When O_i in the asymmetric Σ23 (40.5°) (5 -14 3)/(-5 -13 6) GB, bcc Mo (rank 45 among 86 sites, lowest MLIP energy first, solute density 0.66 nm⁻²) is calculated with DFT (PBEsol) (remark: not checked against measurements), the ΔE_seg (reference: solute at its most stable site in bulk Mo, negative = favourable) is -1.65 eV.